At the HSE06 ΔSCF on r2SCAN+rVV10 geometries level, a Cl atom (bonded to Si of the surface; one of 2 alike) of reacted AlCl3 (split into AlCl (on N) and 2 × Cl (on Si)) on clean β-Si3N4(10-10) surface (surface concentration Γ = 0.76 nm⁻²) (remark: not checked against measurements; other products may be lower) shows a core-level Cl 2p3/2 binding-energy shift (relative to Cl bonded to Al in gaseous AlCl3) of -0.96 eV.

According to r2SCAN ΔSCF on r2SCAN+rVV10 geometries, a Cl atom (bonded to W; one of 2 alike) of intact adsorbed WOCl4 on (2×2)-O/Ru(0001) (0.25 ML, hcp hollow) (surface concentration Γ = 0.99 nm⁻²) (remark: not checked against measurements; at best metastable, as a reacted form is lower) has a core-level Cl 2p3/2 binding-energy shift (relative to Cl bonded to W in gaseous WOCl4, after adding the adsorbate-free surface's work function) of -2.87 eV, an initial-state part of the Cl 2p3/2 shift (relative to Cl bonded to W in gaseous WOCl4, after adding the adsorbate-free surface's work function) of -0.89 eV and a final-state (screening) part of the Cl 2p3/2 shift (relative to Cl bonded to W in gaseous WOCl4, after adding the adsorbate-free surface's work function) of -1.98 eV.

According to RPBE ΔSCF on r2SCAN+rVV10 geometries, a Cl atom (in Cl4Ta; bonded to Ta) of the adsorbed product of the step TaCl5 → TaCl4* + Cl* on adsorbate-free Cu(111) (surface concentration Γ = 1.14 nm⁻²) (remark: not checked against measurements; the product may have lower forms) has a core-level Cl 2p3/2 binding-energy shift (relative to Cl bonded to Ta in gaseous TaCl5, a mean over 5 such atoms, after adding the adsorbate-free surface's work function) of -2.55 eV.

At the r2SCAN ΔSCF on r2SCAN+rVV10 geometries level, a Cl atom (in ClF, which has no bond to the surface; bonded to F) of reacted ClF3 (split into ClF (with no bond to the surface) and 2 × F (on Ge)) on Ge(100)-(2×1) with every dimer capped by one OH and one H, the OH groups aligned on one side of the row (surface concentration Γ = 0.78 nm⁻²) (remark: not checked against measurements; other products may be lower; less sure, as electrons probably drifted into a level that the hole pulls down; a charge-transfer final state, so the main line may lie higher) shows a core-level Cl 2p3/2 binding-energy shift (relative to Cl bonded to 3 F in gaseous ClF3) of -8.57 eV and a final-state (screening) part of the Cl 2p3/2 shift (relative to Cl bonded to 3 F in gaseous ClF3) of -4.05 eV.